Calculated properties

Co₅SbO₁₂ (C2/m)
functional: HSE06
net magnetic moment μ: 0.22 μ_B/atom

CsAuBr₂Cl (Cm)
functional: PBEsol
minimum first-shell distance around Cs: 3.774 Å
maximum first-shell Cs–neighbour separation r_max: 3.880 Å